Simulation summary

r2SCAN+U run on trigonal HoCrTeO₆ (P-31c), at T = 300 K finished: κ_L along a = 13 W m⁻¹ K⁻¹, b-direction phonon thermal conductivity k_ph = 13 W m⁻¹ K⁻¹, lattice thermal conductivity along the c axis = 11 W m⁻¹ K⁻¹